We ran HISS on a Ca–vacancy defect pair (CaHf–VO) in monoclinic HfO2 (O site surrounded by 3 Hf atoms averaging 2.08 Å away, m_tot(q = +2) = 0 μB, m_tot(q = +1) = 1 μB, q = +2 not in its ground-state configuration) (remark: may be a broken-symmetry spin state; one charge is never the lowest (negative U); the host also self-traps holes; from an extrapolated curve; such barriers missed their lab check, and real ones can be far lower) and found that its hole capture barrier Eb (classical, CCD, initial charge state q = +1) is 0.07 eV and its non-radiative hole-capture barrier by Marcus theory, starting from charge state +1 is 0.07 eV.
We ran DFT-HSE06 on a C–C defect pair (CSi–CSi) in 4H-SiC (4H polytype, charge +1, spin 1/2, on the quasi-cubic site of Si and the quasi-cubic site of Si, about C1 symmetry, nucleus: Si with 4 C at 1.87 to 1.90 Å, 1.9 Å from the atom with the most spin) (remark: the isotropic part lacks core polarization) and found that its smallest-magnitude principal value of the ²⁹Si hyperfine tensor is 33.4 MHz, its ²⁹Si A-tensor principal component of second-largest magnitude is 33.6 MHz and its largest-magnitude principal component of A(²⁹Si) is 36.1 MHz.
We ran PBEsol on r2SCAN geometries on Mn incorporated on the Si sublattice (MnSi) in Ni3Si (space group Pm-3m, No. 221) (chemical-potential range limited by precipitation of the pure elements or by vacancies forming spontaneously, without other compounds as competing phases) (remark: not checked against measurements) and found that its defect formation energy of dissolved Mn, Ni-rich chemical potentials, bulk Mn reference is 0.12 eV and its defect formation energy of dissolved Mn, Si-rich chemical potentials, bulk Mn reference is 2.24 eV.
We ran r2SCAN+rVV10 with HSE06 band edges on As incorporated on the Ge sublattice (AsGe) in ordered GeSe0.25S0.75 (space group P-1, No. 2) (ordered alloy, 2i site, 2 S + 1 Se nearest neighbours at a mean 2.47 Å, under the growth conditions most favourable to the defect, Δμ_As = -0.16 eV, Δμ_Ge = 0 eV) (remark: not checked against measurements) and found that its ΔEf(q = +1) with the Fermi energy at the VBM is 0.29 eV, its ΔEf(q = 0) with the Fermi energy at the VBM is 1.49 eV, its ΔEf(q = -1) with the Fermi energy at the VBM is 2.31 eV and its E_form (EF at midgap) is 1.10 eV.
We ran r2SCAN+rVV10 on rev-vdW-DF2 geometries on an ordered monolayer of the carboxylic acid C7H6O2 (R-COOH → RCOO* + ½ H2, R = phenyl) on bare (0001)-oriented titanium surface (molecules packed at 3.37 per nm², 1 to a cell) (remark: this kind of calculation missed its lab check; r2SCAN+rVV10's magnetism here may be an artefact; such changes were mostly too negative; a carboxylate has bent over, and binds through its carbon too; without spin, though the layer may be magnetic) and found that its work function change upon coating is -1.50 eV.
When a B–B defect pair (BN–BN) in h-BN (at the measured lattice, charge -1, spin 1/2, about Cs symmetry, nucleus: N with 3 B at 1.38 to 1.43 Å, 2.53 Å from the atom with the most spin) is calculated with PBEsol on HSE06 geometries, the isotropic hyperfine parameter A_iso of ¹⁴N is -1.49 MHz, the ¹⁴N anisotropic hyperfine constant b (A∥ = a + 2b) is -0.29 MHz, the ¹⁴N nuclear quadrupole coupling constant is 1.14 MHz and the N↑ − N↓ in the atom's Voronoi cell is -0.002 electrons.
When an Y–vacancy defect pair (YAl–VO) in alpha-Al2O3 (space group R-3c, No. 167) (total spin moment of 1 μB in the -1 charge state and 0 μB in the -2 charge state) is calculated with DFT-r2SCAN (remark: the spin is unsure; this method missed its lab check), the ε(−1/−2) − Ev is 7.13 eV and the Ec − ε(−1/−2) is 0.02 eV.
We ran HISS on a threefold-coordinated N with a dangling bond (bonded to three Ga) near the Al2O3/GaN(0001) interface (1.0 Å into the GaN from interface 2, the N face, (000-1), of GaN against Al2O3, total charge 0, reaction: N-H + H′2 → N-H′ + HH′) (remark: one path at one site in one model; not checked against measurements) and found that its initial-state energy EIS referenced to the isolated neutral passivated dangling bond and H2(g) is 0.76 eV, its transition-state energy relative to the isolated neutral passivated site and gas-phase H2 is 4.18 eV and its final-state energy relative to the isolated neutral passivated site and gas-phase H2 is 0.75 eV.
We ran DFT-r2SCAN on nitrogen trapped by the titanium vacancy in TiC (space group Fm-3m, No. 225) (5-fold Ti-coordinated N, matrix C moved away from the lattice positions, vacancy E_f included, relative to N in N2(g) and removed Ti in its elemental phase) (remark: not checked against measurements) and found that its solution energy without ZPE correction is 4.21 eV and its heat of solution with zero-point correction is 4.23 eV.
We ran DFT-r2SCAN on an O atom (bonded to 3 Ga; 3.99 Å from the defect) at an O vacancy (charge +2; the missing O was bonded to 3 Ga; nearest metals Ga at 1.6 Å, Ga at 2.3 Å, Ga at 3.0 Å, Ga at 3.2 Å and Ga at 3.3 Å) in amorphous In-Ga-Zn oxide (In:Ga:Zn = 1:4:1) (remark: such values missed their lab check; a learned potential made the glass; includes a lasting rearrangement of the glass) and found that its ¹⁷O quadrupole coupling C_Q (eQV_zz/h) is -2.89 MHz and its electric-field-gradient (EFG) asymmetry η is 0.75.
When the etch step (*NH)Si(CH3)3 + H2O(g) → *NH2 + Si(CH3)3(OH)(g) (H2O breaking the last Si-N back bond) on α-cristobalite SiO2(101) with 4.9 single silanols per nm² (1.63 nm² cell) is calculated with r2SCAN+rVV10 (remark: charges from the smooth valence density), the net Bader charge on the N atom involved in the reaction at the transition state is -1.75 e, the net Bader charge on the Si atom involved in the reaction at the transition state is 2.85 e, the net Bader charge on the O atom involved in the reaction at the transition state is -1.34 e and the net Bader charge on the H atom involved in the reaction at the transition state is 0.53 e.
We ran r2SCAN molecular dynamics on the recoil ejection of TiH from the surface of initially bare TiN(100), then modified (added H: 8.4 per nm²) (kick along the outward normal to the group TiH as a whole, which has 4 Ti-N and 1 Ti-H bonds to the surface and whose Ti lies 2.78 Å below the highest atom, 0.71 nm² cell at 0 K, one trajectory after a recoil of 8.8 eV) and found that its largest slab-atom displacement at the moment the ejected TiH comes clear is 0.81 Å.
When the reaction Hf(C2H5)* + F* + C2H6(g) → Hf(C2H5)2* + HF(g) at a top Hf atom (originally bonded to 6 F; already out on the surface, 6.3 Å from its lattice site) on fluorinated m-HfO2(-111), F areal density 18.3 × 10¹⁴ cm⁻² (1.31 nm² supercell with the surface rebuilt) is calculated with rev-vdW-DF2//r2SCAN+rVV10 (remark: not checked against measurements; the surface has many rebuilt forms, and lower ones may exist; the surface is metastable, as it has a lower form), the ligand uptake energy (negative = exothermic) is 2.45 eV.
When the reaction AlBrI3* → AlBrI2* + I* on Al-terminated D023-ZrAl3(110) is calculated with harmonic transition-state theory on optB88-vdW//rev-vdW-DF2 (remark: the same calculation in rev-vdW-DF2 missed its lab check on barriers; no saddle, as the path falls straight to the products), the log10 of the forward rate constant in s⁻¹ at 200 °C is 11.6, the log10 of the forward rate constant in s⁻¹ at 300 °C is 11.9, the log10 of the forward rate constant in s⁻¹ at 400 °C is 12.0 and the common logarithm of the rate constant of the back reaction in s⁻¹ per site, at 300 °C and unit coverages is 1.1.
When Sc incorporated on the Cd sublattice (ScCd) in zinc-blende CdS is calculated with r2SCAN with HSE06 band edges + a hydrogenic model with r2SCAN's band mass (remark: less sure for a partly filled d or f shell; this method missed its lab check), the ε(+1/0) − Ev is 2.08 eV and the Ec − ε(+1/0) is 0.03 eV.
When a Ga atom (bonded to 4 O; 2.83 Å from the defect) at an O vacancy (charge 0; the missing O was bonded to 1 Ga and 2 Zn; nearest metals Zn at 1.3 Å, Ga at 1.6 Å, Ga at 2.8 Å, Zn at 2.9 Å and Zn at 3.4 Å) in amorphous In-Ga-Zn-O (In:Ga:Zn = 1:3:6) is calculated with LAK on r2SCAN geometries (remark: such values missed their lab check; a learned potential made the glass), the quadrupole interaction constant C_Q of the ⁷¹Ga nucleus is 11.2 MHz.
When Ga diffusing by the vacancy mechanism in Al2Pt (space group Fm-3m, No. 225) (at an Al lattice site with a paired Al vacancy, rich limits bounded by the pure elements or by spontaneously forming vacancies, no competing compounds included) is calculated with RPBE on r2SCAN geometries (remark: the same calculation in r2SCAN missed its lab check; diffusion in real samples may be far faster), the Ea for diffusion, equilibrium cv, Pt-rich is 1.64 eV and the Ea for diffusion, equilibrium cv, Al-rich is 2.96 eV.
When the gas-phase conversion of Nb(CH3O)Cl4 to Nb(CH3O)2Cl3 via protonolysis by CH3OH with release of HCl is calculated with ωB97X-D3(BJ), the reacting Nb-Cl bond length in reactant 1 is 2.27 Å, the MBO of the reacting Nb–Cl bond in reactant 1 is 1.08, the atomic charge of Nb in the first reactant from Hirshfeld population analysis is 0.78 e, the H–O bond length (reacting bond, second reactant) is 0.96 Å and the Mayer bond order of the reacting H-O bond in the second reactant is 0.98.
We ran DFT-r2SCAN on an interstitial O atom near the interface of Al2O3 with Al0.25Ga0.75N(0001) (0.9 Å into the amorphous Al2O3 from interface 1, the Ga face, (0001), of Al0.25Ga0.75N against Al2O3, bonded to 3 Al at charge +1, bonded to 3 Al at charge -2) (remark: one site in one model; the defect moves or rebonds away from this site; the same calculation in HSE06 missed its lab check) and found that its Et − Ev (0/-2), Al0.25Ga0.75N is 1.10 eV.
When a Sn atom (in Cl3Sn; bonded to 3 Cl, and to Si of the surface) of reacted SnCl4 (split into Cl3Sn (on Si) and Cl (on Si)) on Si(100)-(2×1), with one OH and one H on each dimer, and every OH on the same side of the row (coverage 0.85 per nm²) is calculated with r2SCAN on r2SCAN+rVV10 geometries (remark: the surface is metastable, as it has a lower form; other products may be lower), the ground-state partial charge on Sn from Bader analysis is 1.43 e.
We ran DFT-PBEsol on ZrO2 (polar orthorhombic, No. 29) doped with La and V on 9.38% and 9.38% of the cation sites respectively (cell and ions relaxed to zero stress, single Zr26La3V3O64 SQS cell) (remark: not checked against measurements; the polar phase is strongly distorted) and found that its average high-frequency dielectric constant ε∞ is 5.67.
When the reactant complex of the gas-phase abstraction Ru(EtCp)(dmpd) + F → Ru(cyclo[C(CHCH3)CHCHCHCH])(dmpd) + HF (doublet; dmpd: 2,4-dimethylpentadienyl) is calculated with PW6B95-D3(BJ)//ωB97X-D3(BJ) (remark: not checked against measurements), the ΔH_298 with respect to the isolated reactants is -240.0 kJ/mol.
When the Σ3 (22-1)/(001)[1-10] asymmetric tilt grain boundary in fcc Cu (pulled along its normal at 0 K with the lateral lattice held, 42-site bicrystal 2.5 Å across at its narrowest with boundaries 13 Å apart, 450 eV cutoff) is calculated with DFT-r2SCAN, the mean transverse (lateral) stress at maximum normal stress, positive in tension is 14.7 GPa and the in-plane shear stress on the boundary at peak normal stress is 1.1 GPa.
When ferroelectric t-PbZr0.5Ti0.5O3(001) (P4mm) between (001)-oriented chromium plates with no voltage across them (16 cation planes thick, ending in (Zr,Ti)O2 below and PbO above, ordered alloy, bcc Cr strained to fit the film, abrupt single-domain model, at the bottom electrode) is calculated with r2SCAN+rVV10 (remark: this method missed its lab check; sensitive to spin; carriers spilled into the film in r2SCAN+rVV10, so barriers and fields reflect a pinned band edge, not the interface; electrons in the film probably pin an interface's barrier; includes any change in the interface's bonding), the ΔφBn on switching P from pointing toward the electrode to pointing away from it is 0.58 eV.
We ran r2SCAN+rVV10//rev-vdW-DF2 on H2 on Al/Sc-terminated Al3Sc(111) with 8.6 preadsorbed CH3 per nm² (1.16 nm² surface supercell) (remark: the same calculation in rev-vdW-DF2 missed its lab check on clean surfaces; it binds differently on the clean surface) and found that its adsorption energy difference from the bare surface (positive if weaker) is 0.24 eV.
When Au on Si's site in zinc-blende SiGe (space group F-43m) (an ordered alloy, net spin 1 μB at charge 0 and 0 μB at charge -1) is calculated with HISS (remark: the spin is unsure), the configuration-coordinate difference ΔQ between the q = 0 and q = -1 equilibrium geometries is 2.49 amu^½ Å and the largest single-atom relaxation between charge states 0 and -1 is 0.11 Å.
We ran HSE06 ΔSCF on r2SCAN geometries on an O atom (neighbours Ga at 1.85 Å (which has 4 O), Ga at 1.88 Å (4 O), Ga at 1.97 Å (5 O); 2.89 Å from the defect) at interstitial H (charge -1; as H on metal; nearest metals Ga at 1.7 Å, In at 1.9 Å, Ga at 3.0 Å, Ga at 3.3 Å and In at 3.3 Å) in amorphous InGaO_x (In/Ga = 1/2) (remark: not checked against measurements; a learned potential made the glass; usually not the lowest form at this charge; without the cell's charged background, about 0.2 eV higher per unit of positive charge) and found that its O 1s core-level binding energy shift relative to the O average in the defect-free film is 0.43 eV.
We ran r2SCAN-D4//ωB97X-D3(BJ) on gaseous Fe(CO)4(N2) (name: tetracarbonyl(dinitrogen)iron) (remark: not checked against measurements; the double hybrid and the other functionals disagree) and found that its IE_v is 8.46 eV, its adiabatic IP is 7.87 eV, its vertical electron affinity (VEA) is 0.61 eV and its adiabatic electron affinity (AEA) with the anion as a loose complex of fragments is 1.94 eV.
When Os incorporated on the Ti sublattice (OsTi) in tetragonal TiSrO3 (total spin moment of 1 μB in the -1 charge state and 0 μB in the -2 charge state) is calculated with DFT-HSE06 (remark: the carrier changes its orbital on the way; depends on the cell's size; may include a distortion of the host itself; such barriers missed their lab check, and real ones can be far lower), the classical barrier to electron trapping by the defect in charge state -1, from configuration-coordinate curves is 0.03 eV and the activation barrier for capture of an electron at charge -1, Marcus model is 0.03 eV.
When solid CB4F6O (SMILES [O+]#C[B-](B(F)F)(B(F)F)B(F)F) (molecular solid crystallizing in P21/c, primitive cell containing 8 formula units) is calculated with rev-vdW-DF2, the mass density is 1.861 g/cm^3, the unique-axis length is 11.201 Å and the frequency of the lowest optical mode at the Γ point is 20 cm^-1.
When the gas-phase formation of HfH4 and BH2OCH3 from HfH3(CH3O) and BH3 via ligand exchange is calculated with collision-limit rate theory on PW6B95-D3(BJ)//ωB97X-D3(BJ) (remark: not checked against measurements; no saddle was found, and the real rate may be far lower; the pair may be trapped as a complex), the upper bound on log10 k_HPL at 100 °C (k in cm³/molecule/s) is -19.0, the upper bound on log10 k_HPL at 200 °C (k in cm³/molecule/s) is -17.0, the upper bound on log10 k_HPL at 300 °C (k in cm³/molecule/s) is -15.7 and the upper bound on log10 k_HPL at 400 °C (k in cm³/molecule/s) is -14.7.
When nickel–CH3CH(CH3)NC(CH3)NC(CH3)CH3 fragment on the Al-terminated Ni2Al3(10-11) surface is calculated with rev-vdW-DF2, the shortest adsorbate-to-substrate Ni–Al bond distance is 2.33 Å, the shortest adsorbate-to-substrate C–Al bond distance is 2.09 Å, the shortest adsorbate-to-substrate N–Al bond distance is 1.96 Å, the longest carbon-carbon bond length in the adsorbate is 1.53 Å, the longest intra-adsorbate C-N bond length is 1.50 Å and the intra-adsorbate Ni–N bond length is 1.90 Å.